DFT results

When the (010) surface of YHfNi2Al4 [Amm2] (10.1 Å film) is calculated with r²SCAN, the average distance from each atom to its closest neighbor is 2.480 Å, the vertical distance between the film's topmost and bottommost nuclei is 8.485 Å and the shortest interatomic distance is 2.386 Å.
We ran r2SCAN+rVV10+SOC on neutral V_C in CHf2N3Nb2 [P4/mmm] (32-atom cell) and found that its electronic density of states near the Fermi level (within about 0.4 eV) is 0.376 states/eV per atom.
We ran LDA on In_Cd (site 2 of 2) in Cd2Se3Zn [P3m1] (1 in 8) (remark: doubtful: it includes the strain energy of another functional's geometry) and found that its energy of substitution is 0.77 eV.
When Rh_Ti in ordered Zr0.5Ti0.5Se2 [P2/m] (25% Rh) is calculated with rVV10, the electronic density of states near the Fermi level (within about 0.4 eV) is 0.282 states/eV per atom.